Relaxed structures from a DFT study of the reaction Si3H8(g) → Si3H7* + H* (dissociative adsorption; Si3H7 goes to the Ge rest atom and H to the Ge adatom) at an adatom and the nearest rest atom (bare Ge and bare Ge) on clean Ge(111)-2×2 with adatoms

They can include metastable forms and reference structures, such as a clean host or a free molecule. Learned potentials proposed many of the starting structures, and made any amorphous part.

A slab (Ge99H20Si3), relaxed in r2SCAN+rVV10 with the first 36 atoms held:
122
Lattice="13.8573 0 0 6.9286 12.0007 0 0 0 32.5" pbc="T T F"
H 0 0 6
H 6.929 0 6
H 3.464 2 6
H 10.393 2 6
H 6.929 4 6
H 13.857 4 6
H 3.464 6 6
H 10.393 6 6
H 6.929 8.001 6
H 13.857 8.001 6
H 10.393 10.001 6
H 17.322 10.001 6
Ge 0 0 7.54
Ge 6.929 0 7.54
Ge 3.464 2 7.54
Ge 10.393 2 7.54
Ge 6.929 4 7.54
Ge 13.857 4 7.54
Ge 3.464 6 7.54
Ge 10.393 6 7.54
Ge 6.929 8.001 7.54
Ge 13.857 8.001 7.54
Ge 10.393 10.001 7.54
Ge 17.322 10.001 7.54
Ge 2.309 0 8.357
Ge 9.238 0 8.357
Ge 5.774 2 8.357
Ge 12.703 2 8.357
Ge 2.309 4 8.357
Ge 9.238 4 8.357
Ge 5.774 6 8.357
Ge 12.703 6 8.357
Ge 9.238 8.001 8.357
Ge 16.167 8.001 8.357
Ge 5.774 10.001 8.357
Ge 12.703 10.001 8.357
Ge 2.305 0.008 10.807
Ge 5.774 2.001 10.76
Ge 12.711 2.001 10.807
Ge 2.306 3.994 10.808
Ge 9.233 4.009 10.807
Ge 5.782 6.001 10.808
Ge 12.703 6.001 10.759
Ge 9.233 7.993 10.808
Ge 16.162 8.009 10.807
Ge 5.774 10.001 10.759
Ge 12.71 10.001 10.808
Ge 16.162 11.994 10.808
Ge 4.63 0.02 11.597
Ge 8.06 2.001 11.597
Ge 4.631 3.98 11.598
Ge 11.559 4.021 11.594
Ge 14.989 6.001 11.596
Ge 4.631 8.021 11.594
Ge 11.559 7.98 11.596
Ge 8.061 10 11.596
Ge 18.489 11.981 11.595
Ge 1.155 2 11.669
Ge 8.083 5.999 11.672
Ge 15.012 10 11.668
Ge 4.658 0.073 14.048
Ge 7.998 2.003 14.048
Ge 11.589 4.076 14.044
Ge 14.926 6.004 14.046
Ge 11.59 7.925 14.046
Ge 18.518 8.077 14.044
Ge 7.997 10.001 14.047
Ge 18.52 11.927 14.045
Ge 15.011 2.002 14.144
Ge 4.661 3.927 14.051
Ge 8.081 6 14.148
Ge 15.011 10.001 14.142
Ge 10.396 1.998 14.472
Ge 3.464 6.002 14.474
Ge 10.392 9.996 14.477
Ge 0.005 0.006 15.001
Ge 3.455 2 15.004
Ge 6.931 4.006 15.01
Ge 13.86 3.995 14.999
Ge 10.385 5.999 15.003
Ge 6.931 7.994 15.002
Ge 13.86 8.009 15.002
Ge 17.314 10.002 14.999
Ge 13.86 11.994 14.997
Ge 10.393 2.025 16.862
Ge 17.316 6.025 16.864
Ge 10.389 10.02 16.867
Ge 6.852 0.14 17.495
Ge 3.618 2.011 17.507
Ge 6.842 3.865 17.517
Ge 13.772 4.154 17.501
Ge 10.559 6.008 17.506
Ge 13.765 7.864 17.504
Ge 6.841 8.149 17.506
Ge 17.489 10.012 17.5
Ge 20.698 11.86 17.502
Ge 9.298 0.104 18.016
Ge 12.602 2.006 18.022
Ge 9.29 3.915 18.042
Ge 16.218 4.11 18.02
Ge 5.66 6.007 18.036
Ge 16.211 7.928 18.031
Ge 9.289 8.097 18.02
Ge 12.593 10.007 18.034
Ge 9.285 11.916 18.04
Ge 5.769 1.99 18.736
Ge 12.702 6.004 18.761
Ge 19.629 10.005 18.761
Ge 10.4 1.996 19.457
Ge 17.308 6.013 19.458
Ge 10.388 10.005 19.463
H 14.423 11.472 20.632
H 3.354 3.151 21.051
H 8.02 1.703 21.39
H 11.171 11.957 21.383
H 5.584 3.895 21.608
Si 7.352 0.428 21.763
Si 4.453 3.036 22.046
Si 5.095 0.795 22.273
H 15.001 11.86 22.934
H 3.948 3.565 23.343
H 4.827 0.342 23.669

A slab (Ge99H20Si3), relaxed in r2SCAN+rVV10 with the first 36 atoms held:
122
Lattice="13.8573 0 0 6.9286 12.0007 0 0 0 32.5" pbc="T T F"
H 0 0 6
H 6.929 0 6
H 3.464 2 6
H 10.393 2 6
H 6.929 4 6
H 13.857 4 6
H 3.464 6 6
H 10.393 6 6
H 6.929 8.001 6
H 13.857 8.001 6
H 10.393 10.001 6
H 17.322 10.001 6
Ge 0 0 7.54
Ge 6.929 0 7.54
Ge 3.464 2 7.54
Ge 10.393 2 7.54
Ge 6.929 4 7.54
Ge 13.857 4 7.54
Ge 3.464 6 7.54
Ge 10.393 6 7.54
Ge 6.929 8.001 7.54
Ge 13.857 8.001 7.54
Ge 10.393 10.001 7.54
Ge 17.322 10.001 7.54
Ge 2.309 0 8.357
Ge 9.238 0 8.357
Ge 5.774 2 8.357
Ge 12.703 2 8.357
Ge 2.309 4 8.357
Ge 9.238 4 8.357
Ge 5.774 6 8.357
Ge 12.703 6 8.357
Ge 9.238 8.001 8.357
Ge 16.167 8.001 8.357
Ge 5.774 10.001 8.357
Ge 12.703 10.001 8.357
Ge 2.308 0.008 10.807
Ge 5.777 2 10.76
Ge 12.713 2 10.807
Ge 2.307 3.993 10.807
Ge 9.236 4.008 10.807
Ge 5.784 6 10.807
Ge 12.706 6 10.76
Ge 9.237 7.993 10.808
Ge 16.164 8.009 10.808
Ge 5.777 10 10.76
Ge 12.714 10.001 10.808
Ge 16.164 11.992 10.808
Ge 4.634 0.019 11.596
Ge 8.064 1.999 11.596
Ge 4.634 3.979 11.596
Ge 11.562 4.019 11.595
Ge 14.993 6 11.597
Ge 4.633 8.02 11.596
Ge 11.563 7.98 11.596
Ge 8.064 10 11.596
Ge 18.491 11.979 11.596
Ge 1.158 1.999 11.667
Ge 8.086 6 11.667
Ge 15.015 10 11.673
Ge 4.665 0.074 14.047
Ge 8.003 2 14.047
Ge 4.666 3.925 14.046
Ge 11.593 4.075 14.046
Ge 14.932 6.002 14.048
Ge 11.596 7.925 14.048
Ge 4.664 8.074 14.047
Ge 8.003 10.001 14.047
Ge 18.523 11.925 14.046
Ge 1.158 2.001 14.141
Ge 8.086 6.001 14.141
Ge 15.015 10.001 14.149
Ge 10.4 1.998 14.476
Ge 3.472 5.997 14.477
Ge 10.399 9.998 14.477
Ge 0.009 0.006 14.999
Ge 3.46 1.999 15
Ge 6.938 4.007 14.999
Ge 13.866 3.993 14.998
Ge 10.388 6 15
Ge 6.936 7.994 14.999
Ge 13.866 8.005 15.008
Ge 17.319 10 15.005
Ge 13.864 11.996 15.004
Ge 10.386 2.01 16.866
Ge 17.314 6.022 16.867
Ge 10.395 10.014 16.869
Ge 6.845 0.151 17.505
Ge 3.633 2.01 17.502
Ge 6.842 3.862 17.499
Ge 13.775 4.147 17.5
Ge 10.561 6.007 17.501
Ge 13.771 7.857 17.51
Ge 6.849 8.152 17.5
Ge 17.492 10.009 17.505
Ge 6.846 11.858 17.499
Ge 9.292 0.095 18.031
Ge 12.599 2 18.019
Ge 9.288 3.915 18.03
Ge 16.221 4.1 18.024
Ge 5.671 6.008 18.02
Ge 16.218 7.92 18.04
Ge 9.295 8.097 18.026
Ge 12.603 10.004 18.032
Ge 9.292 11.918 18.03
Ge 5.773 2.011 18.758
Ge 12.7 5.993 18.759
Ge 5.78 10.003 18.76
Ge 10.397 2.001 19.458
Ge 3.469 6.004 19.461
Ge 10.398 10.003 19.461
H 13.765 11.677 20.582
H 17.007 10.066 20.685
H 13.965 8.041 20.753
H 8.314 1.159 21.794
Si 14.597 11.821 21.806
Si 16.125 10.054 21.886
H 15.672 6.866 21.994
Si 14.843 8.101 21.952
H 13.699 11.737 22.988
H 16.982 10.155 23.098
H 13.978 8.129 23.161

A slab (Ge99H20Si3), relaxed in r2SCAN+rVV10 with the first 36 atoms held:
122
Lattice="13.8573 0 0 6.9286 12.0007 0 0 0 32.5" pbc="T T F"
H 0 0 6
H 6.929 0 6
H 3.464 2 6
H 10.393 2 6
H 6.929 4 6
H 13.857 4 6
H 3.464 6 6
H 10.393 6 6
H 6.929 8.001 6
H 13.857 8.001 6
H 10.393 10.001 6
H 17.322 10.001 6
Ge 0 0 7.54
Ge 6.929 0 7.54
Ge 3.464 2 7.54
Ge 10.393 2 7.54
Ge 6.929 4 7.54
Ge 13.857 4 7.54
Ge 3.464 6 7.54
Ge 10.393 6 7.54
Ge 6.929 8.001 7.54
Ge 13.857 8.001 7.54
Ge 10.393 10.001 7.54
Ge 17.322 10.001 7.54
Ge 2.309 0 8.357
Ge 9.238 0 8.357
Ge 5.774 2 8.357
Ge 12.703 2 8.357
Ge 2.309 4 8.357
Ge 9.238 4 8.357
Ge 5.774 6 8.357
Ge 12.703 6 8.357
Ge 9.238 8.001 8.357
Ge 16.167 8.001 8.357
Ge 5.774 10.001 8.357
Ge 12.703 10.001 8.357
Ge 2.305 0.008 10.807
Ge 5.774 1.999 10.76
Ge 12.711 2 10.807
Ge 2.305 3.992 10.808
Ge 9.234 4.008 10.807
Ge 5.783 6 10.807
Ge 12.703 6 10.76
Ge 9.234 7.993 10.807
Ge 16.163 8.009 10.807
Ge 5.775 10 10.76
Ge 12.711 10.001 10.808
Ge 16.163 11.993 10.808
Ge 4.631 0.018 11.597
Ge 8.062 1.999 11.595
Ge 4.631 3.979 11.596
Ge 11.56 4.019 11.596
Ge 14.99 5.999 11.596
Ge 4.632 8.019 11.596
Ge 11.56 7.98 11.596
Ge 8.062 10 11.596
Ge 18.489 11.98 11.595
Ge 1.155 1.999 11.669
Ge 8.084 6 11.669
Ge 15.012 10 11.67
Ge 4.66 0.074 14.048
Ge 7.999 2.002 14.046
Ge 4.663 3.925 14.046
Ge 11.589 4.074 14.046
Ge 14.928 6.001 14.047
Ge 11.59 7.925 14.047
Ge 4.662 8.074 14.046
Ge 7.999 10.001 14.047
Ge 18.521 11.926 14.045
Ge 1.154 2 14.144
Ge 8.083 6.002 14.144
Ge 15.012 10.002 14.145
Ge 10.395 1.997 14.474
Ge 3.466 5.998 14.475
Ge 10.395 9.997 14.478
Ge 0.005 0.006 15.003
Ge 3.456 2 15.002
Ge 6.934 4.007 15.002
Ge 13.861 3.993 15
Ge 10.384 5.999 15.003
Ge 6.933 7.995 15.003
Ge 13.862 8.006 15
Ge 17.316 10 14.999
Ge 13.861 11.996 15
Ge 10.387 2.023 16.866
Ge 17.318 6.013 16.866
Ge 10.38 10.019 16.87
Ge 6.844 0.152 17.499
Ge 3.629 2.011 17.503
Ge 6.839 3.862 17.503
Ge 13.773 4.15 17.502
Ge 10.557 6.011 17.505
Ge 13.767 7.861 17.499
Ge 6.843 8.153 17.507
Ge 17.488 10.01 17.497
Ge 20.696 11.861 17.506
Ge 9.291 0.099 18.018
Ge 12.594 2.006 18.024
Ge 9.285 3.919 18.035
Ge 16.219 4.1 18.027
Ge 5.667 6.007 18.027
Ge 16.215 7.919 18.024
Ge 9.29 8.1 18.03
Ge 12.594 10.008 18.021
Ge 9.286 11.922 18.035
Ge 5.77 2.005 18.757
Ge 12.701 6.003 18.756
Ge 19.624 10.005 18.763
Ge 10.391 1.996 19.459
Ge 17.316 6.012 19.46
Ge 10.399 10.009 19.465
H 15.036 10.034 19.79
Si 15.103 9.996 21.278
H 14.701 6.829 21.536
H 7.736 1.145 21.655
H 12.621 8.062 21.659
H 16.544 9.993 21.659
H 12.604 11.88 21.732
Si 14.051 8.058 22.06
Si 14.034 11.89 22.137
H 14.128 8.037 23.544
H 14.106 11.856 23.622

A slab (Ge99H20Si3), relaxed in r2SCAN+rVV10 with the first 36 atoms held:
122
Lattice="13.8573 0 0 6.9286 12.0007 0 0 0 32.5" pbc="T T F"
H 0 0 6
H 6.929 0 6
H 3.464 2 6
H 10.393 2 6
H 6.929 4 6
H 13.857 4 6
H 3.464 6 6
H 10.393 6 6
H 6.929 8.001 6
H 13.857 8.001 6
H 10.393 10.001 6
H 17.322 10.001 6
Ge 0 0 7.54
Ge 6.929 0 7.54
Ge 3.464 2 7.54
Ge 10.393 2 7.54
Ge 6.929 4 7.54
Ge 13.857 4 7.54
Ge 3.464 6 7.54
Ge 10.393 6 7.54
Ge 6.929 8.001 7.54
Ge 13.857 8.001 7.54
Ge 10.393 10.001 7.54
Ge 17.322 10.001 7.54
Ge 2.309 0 8.357
Ge 9.238 0 8.357
Ge 5.774 2 8.357
Ge 12.703 2 8.357
Ge 2.309 4 8.357
Ge 9.238 4 8.357
Ge 5.774 6 8.357
Ge 12.703 6 8.357
Ge 9.238 8.001 8.357
Ge 16.167 8.001 8.357
Ge 5.774 10.001 8.357
Ge 12.703 10.001 8.357
Ge 2.304 0.007 10.812
Ge 5.766 2 10.754
Ge 12.705 2 10.805
Ge 9.237 4.007 10.806
Ge 16.161 3.994 10.812
Ge 5.782 6.003 10.812
Ge 12.707 6.007 10.754
Ge 9.235 7.997 10.811
Ge 16.164 8.006 10.811
Ge 5.778 9.994 10.755
Ge 12.712 10 10.812
Ge 16.166 11.996 10.806
Ge 4.631 0.018 11.602
Ge 8.045 2 11.579
Ge 4.632 3.981 11.6
Ge 11.569 4.034 11.584
Ge 14.99 6 11.606
Ge 4.631 8.021 11.608
Ge 11.56 7.98 11.603
Ge 8.06 10.001 11.607
Ge 18.497 11.965 11.585
Ge 15.005 2 11.665
Ge 8.086 6 11.664
Ge 15.017 10.002 11.665
Ge 8.018 2.001 14.012
Ge 11.584 4.064 14.017
Ge 18.516 11.934 14.019
Ge 4.667 0.062 14.06
Ge 14.99 2.001 14.139
Ge 4.668 3.937 14.057
Ge 8.093 6.011 14.138
Ge 14.918 5.991 14.064
Ge 11.585 7.917 14.06
Ge 18.511 8.086 14.067
Ge 7.99 10.013 14.066
Ge 15.024 9.995 14.14
Ge 10.399 1.996 14.445
Ge 17.317 6.004 14.488
Ge 10.388 9.991 14.49
Ge 13.843 0.015 15.026
Ge 3.442 2 14.962
Ge 6.956 4.008 14.98
Ge 13.843 3.987 15.02
Ge 10.389 5.981 15.012
Ge 6.931 7.994 15.008
Ge 13.862 8.01 15.002
Ge 17.317 10.021 15.025
Ge 13.884 11.995 14.982
Ge 10.397 2.012 16.771
Ge 17.303 6.028 16.887
Ge 10.374 10.009 16.888
Ge 6.966 0.021 17.483
Ge 3.464 2.01 17.453
Ge 6.967 3.991 17.479
Ge 13.72 4.115 17.528
Ge 10.55 5.973 17.516
Ge 13.772 7.858 17.505
Ge 6.848 8.162 17.513
Ge 17.482 10.044 17.538
Ge 20.643 11.9 17.538
Ge 16.216 7.941 18.044
Ge 9.292 8.072 18.036
Ge 9.395 0.207 18.112
Ge 12.467 2.01 18.113
Ge 9.396 3.813 18.109
Ge 16.171 4.134 18.058
Ge 5.653 6.03 18.056
Ge 12.578 9.981 18.061
Ge 9.239 11.884 18.066
Ge 5.771 2.007 18.214
Ge 12.698 6.009 18.748
Ge 19.631 10.004 18.773
Ge 17.308 6.019 19.495
Ge 10.378 9.978 19.496
Ge 10.406 2.022 19.686
H 5.753 2.007 19.754
H 9.778 5.879 20.615
H 13.05 4.099 21.563
H 11.362 7.322 21.747
Si 10.544 6.089 21.872
Si 10.554 2.272 22.068
Si 11.829 4.206 22.405
H 9.188 2.418 22.643
H 11.196 1.066 22.657
H 9.561 6.284 22.974
H 12.256 4.306 23.83

A slab (Ge99H20Si3), relaxed in r2SCAN+rVV10 with the first 36 atoms held:
122
Lattice="13.8573 0 0 6.9286 12.0007 0 0 0 32.5" pbc="T T F"
H 0 0 6
H 6.929 0 6
H 3.464 2 6
H 10.393 2 6
H 6.929 4 6
H 13.857 4 6
H 3.464 6 6
H 10.393 6 6
H 6.929 8.001 6
H 13.857 8.001 6
H 10.393 10.001 6
H 17.322 10.001 6
Ge 0 0 7.54
Ge 6.929 0 7.54
Ge 3.464 2 7.54
Ge 10.393 2 7.54
Ge 6.929 4 7.54
Ge 13.857 4 7.54
Ge 3.464 6 7.54
Ge 10.393 6 7.54
Ge 6.929 8.001 7.54
Ge 13.857 8.001 7.54
Ge 10.393 10.001 7.54
Ge 17.322 10.001 7.54
Ge 2.309 0 8.357
Ge 9.238 0 8.357
Ge 5.774 2 8.357
Ge 12.703 2 8.357
Ge 2.309 4 8.357
Ge 9.238 4 8.357
Ge 5.774 6 8.357
Ge 12.703 6 8.357
Ge 9.238 8.001 8.357
Ge 16.167 8.001 8.357
Ge 5.774 10.001 8.357
Ge 12.703 10.001 8.357
Ge 2.303 0.007 10.812
Ge 5.767 2 10.754
Ge 12.704 2.001 10.806
Ge 9.237 4.007 10.806
Ge 16.161 3.993 10.812
Ge 5.783 6.002 10.812
Ge 12.705 6.007 10.755
Ge 9.235 7.996 10.811
Ge 16.163 8.006 10.811
Ge 5.777 9.995 10.755
Ge 12.71 9.999 10.812
Ge 16.165 11.996 10.806
Ge 4.631 0.018 11.6
Ge 8.045 2 11.579
Ge 4.632 3.98 11.6
Ge 11.568 4.035 11.586
Ge 14.989 5.999 11.605
Ge 4.631 8.021 11.604
Ge 11.559 7.979 11.606
Ge 8.06 10.001 11.604
Ge 18.496 11.966 11.586
Ge 15.005 2 11.666
Ge 8.087 5.999 11.666
Ge 15.015 10.001 11.664
Ge 8.018 2.001 14.012
Ge 11.585 4.067 14.02
Ge 18.513 11.936 14.02
Ge 4.668 0.064 14.058
Ge 14.989 2 14.14
Ge 4.669 3.936 14.058
Ge 8.094 6.01 14.14
Ge 14.919 5.991 14.063
Ge 11.584 7.916 14.064
Ge 18.513 8.086 14.062
Ge 7.991 10.012 14.062
Ge 15.022 9.993 14.138
Ge 10.397 2 14.445
Ge 17.319 6.004 14.485
Ge 10.389 9.994 14.488
Ge 13.843 0.011 15.022
Ge 3.441 1.999 14.963
Ge 6.957 4.007 14.983
Ge 13.843 3.988 15.022
Ge 10.388 5.981 15.023
Ge 6.932 7.994 15.005
Ge 13.861 8.009 15.005
Ge 17.316 10.019 15.019
Ge 13.884 11.994 14.98
Ge 10.399 2.008 16.773
Ge 17.302 6.028 16.883
Ge 10.371 10 16.887
Ge 6.966 0.017 17.479
Ge 3.464 2.007 17.453
Ge 6.967 3.989 17.484
Ge 13.719 4.113 17.53
Ge 10.557 5.973 17.535
Ge 13.771 7.85 17.509
Ge 6.845 8.161 17.512
Ge 17.484 10.039 17.529
Ge 20.644 11.893 17.53
Ge 16.216 7.939 18.041
Ge 9.29 8.073 18.04
Ge 9.397 0.196 18.104
Ge 12.472 2 18.107
Ge 9.399 3.808 18.117
Ge 16.172 4.133 18.054
Ge 5.65 6.029 18.056
Ge 12.577 9.978 18.058
Ge 9.237 11.883 18.064
Ge 5.772 2.002 18.212
Ge 12.705 6.004 18.768
Ge 19.627 10.002 18.772
Ge 17.308 6.017 19.489
Ge 10.378 9.99 19.494
Ge 10.41 1.989 19.685
H 5.754 1.999 19.752
H 15.086 2.213 20.182
H 13.902 0.262 20.968
Si 14.485 1.567 21.381
H 12.844 4.275 21.63
Si 10.744 1.987 22.066
Si 12.849 2.962 22.333
H 1.716 1.31 22.361
H 10.748 0.578 22.545
H 9.656 2.727 22.761
H 13.164 3.204 23.769

A slab (Ge99H20Si3), relaxed in r2SCAN+rVV10 with the first 36 atoms held:
122
Lattice="13.8573 0 0 6.9286 12.0007 0 0 0 32.5" pbc="T T F"
H 0 0 6
H 6.929 0 6
H 3.464 2 6
H 10.393 2 6
H 6.929 4 6
H 13.857 4 6
H 3.464 6 6
H 10.393 6 6
H 6.929 8.001 6
H 13.857 8.001 6
H 10.393 10.001 6
H 17.322 10.001 6
Ge 0 0 7.54
Ge 6.929 0 7.54
Ge 3.464 2 7.54
Ge 10.393 2 7.54
Ge 6.929 4 7.54
Ge 13.857 4 7.54
Ge 3.464 6 7.54
Ge 10.393 6 7.54
Ge 6.929 8.001 7.54
Ge 13.857 8.001 7.54
Ge 10.393 10.001 7.54
Ge 17.322 10.001 7.54
Ge 2.309 0 8.357
Ge 9.238 0 8.357
Ge 5.774 2 8.357
Ge 12.703 2 8.357
Ge 2.309 4 8.357
Ge 9.238 4 8.357
Ge 5.774 6 8.357
Ge 12.703 6 8.357
Ge 9.238 8.001 8.357
Ge 16.167 8.001 8.357
Ge 5.774 10.001 8.357
Ge 12.703 10.001 8.357
Ge 2.304 0.007 10.812
Ge 5.768 2 10.754
Ge 12.705 2 10.805
Ge 9.237 4.007 10.806
Ge 16.161 3.993 10.812
Ge 5.783 6.003 10.812
Ge 12.707 6.006 10.754
Ge 9.235 7.996 10.811
Ge 16.164 8.005 10.811
Ge 5.777 9.994 10.754
Ge 12.712 9.999 10.811
Ge 16.167 11.995 10.807
Ge 4.632 0.018 11.599
Ge 8.047 1.999 11.579
Ge 4.631 3.98 11.598
Ge 11.569 4.034 11.585
Ge 14.99 5.999 11.607
Ge 4.631 8.02 11.607
Ge 11.56 7.979 11.603
Ge 8.06 10.001 11.606
Ge 18.498 11.964 11.586
Ge 15.005 1.999 11.666
Ge 8.088 6 11.666
Ge 15.017 10 11.665
Ge 8.022 2.001 14.012
Ge 11.586 4.066 14.019
Ge 18.516 11.932 14.02
Ge 4.668 0.064 14.056
Ge 14.989 2 14.14
Ge 4.669 3.935 14.054
Ge 8.094 6.01 14.14
Ge 14.92 5.99 14.066
Ge 11.586 7.916 14.06
Ge 18.512 8.085 14.066
Ge 7.991 10.013 14.065
Ge 15.024 9.992 14.14
Ge 10.403 1.996 14.443
Ge 17.32 6.002 14.489
Ge 10.391 9.993 14.484
Ge 13.843 0.013 15.028
Ge 3.442 1.999 14.96
Ge 6.955 4.006 14.977
Ge 13.843 3.986 15.024
Ge 10.39 5.982 15.018
Ge 6.932 7.994 15.008
Ge 13.862 8.008 15.006
Ge 17.318 10.018 15.025
Ge 13.885 11.994 14.978
Ge 10.392 2.008 16.77
Ge 17.302 6.028 16.887
Ge 10.37 9.999 16.882
Ge 6.962 0.019 17.476
Ge 3.466 2.007 17.451
Ge 6.966 3.989 17.473
Ge 13.721 4.119 17.537
Ge 10.552 5.967 17.527
Ge 13.77 7.849 17.512
Ge 6.846 8.159 17.514
Ge 17.481 10.042 17.538
Ge 20.645 11.894 17.542
Ge 16.216 7.938 18.047
Ge 9.291 8.07 18.034
Ge 9.39 0.201 18.106
Ge 12.464 2.008 18.108
Ge 9.389 3.809 18.106
Ge 16.175 4.132 18.06
Ge 5.654 6.027 18.057
Ge 12.576 9.978 18.056
Ge 9.243 11.879 18.065
Ge 5.773 2.005 18.211
Ge 12.696 6.005 18.771
Ge 19.628 9.999 18.777
Ge 17.316 6.014 19.493
Ge 10.383 9.983 19.487
Ge 10.391 2.006 19.683
H 5.757 2.002 19.751
H 8.274 6.118 20.131
H 7.117 4.161 20.939
Si 7.962 5.315 21.346
H 11.108 5.3 21.804
Si 10.224 2.291 22.063
H 7.165 6.169 22.268
Si 9.941 4.586 22.389
H 9.026 1.554 22.55
H 11.428 1.748 22.747
H 9.879 4.909 23.842
